First-principles data

| crystal | symmetry | theory | remark | alloy formation enthalpy from the P21/c parent compounds Ca3WO6 and Mg3WO6 [meV per atom] |
|---|---|---|---|---|
| CaMg2WO6 | P2_1/c, No. 14 | SCAN | doubtful: it includes the strain energy of another functional's geometry | 55.01 |